We ran GGA-PBEsol on P substituting for Ti in CaTi2O4 (Cmcm) (8.33% P) and found that its N(E) within ~0.4 eV of EF is 0.416 states/eV per atom.
When neutral V_Cu (site 2 of 2) in Cu3SiTe4 (No. 121) (32 atoms per supercell) is calculated with r²SCAN+SOC, the N(E) within ~0.4 eV of EF is 0.479 states/eV per atom.
We ran r²SCAN on Ge substituting for Sn in A15 V3Sn (Pm-3n) (1 in 8) and found that its N(E) within ~0.4 eV of EF is 1.211 states/eV per atom.
We ran HSE on Sr2Ag3InGa4 (No. 115) and found that its N(E) within ~0.4 eV of EF is 0.404 states/eV per atom.
We ran vdW-DF3-opt1 on a neutral Au vacancy in Ca2Ir3AuGe4 (P-4m2) (40-atom cell) and found that its N(E) within ~0.4 eV of EF is 0.522 states/eV per atom.
We ran GGA-PBEsol on neutral V_Zr in Zr2TaGe2 (No. 127) (40 atoms per supercell) and found that its N(E) within ~0.4 eV of EF is 0.542 states/eV per atom.
When neutral V_As in SrRh6GeAs3 (No. 187) (33 atoms per supercell) is calculated with GGA-PBEsol, the N(E) within ~0.4 eV of EF is 0.480 states/eV per atom.
We ran vdW-DF2 on Ir4Co3Ru2 (No. 44) and found that its N(E) within ~0.4 eV of EF is 1.206 states/eV per atom.
We ran HSE on Nb2Ru3In (No. 123) and found that its N(E) within ~0.4 eV of EF is 0.675 states/eV per atom.
When neutral Rh_Ir in NbIr2Rh (No. 123) (32 atoms per supercell) is calculated with GGA-PBEsol, the N(E) within ~0.4 eV of EF is 0.476 states/eV per atom.
We ran GGA-PBEsol on Pt_Al in cubic titanium trialuminide (1 out of 24) and found that its N(E) within ~0.4 eV of EF is 0.501 states/eV per atom.
We ran DFT-LDA on In3AlN3As (No. 6) and found that its N(E) within ~0.4 eV of EF is 0.151 states/eV per atom.